Calculated properties

| Formula | Symmetry | Theory | Volume [Å³/atom] |
|---|---|---|---|
| tetragonal YPt2B2C | I4/mmm | r²SCAN | 13 |
| LaTaCuSi | Pmmm | r²SCAN | 20 |